Computed values

Within DFT-r2SCAN, CdGaAsS [R3m] is found to have a bulk modulus B of 66 GPa.